DFT results

* Ti2NiSi2 [C2/m]: r2SCAN L* value 75, a* 2, colour coordinate b* 1, C* (CIELAB color) 2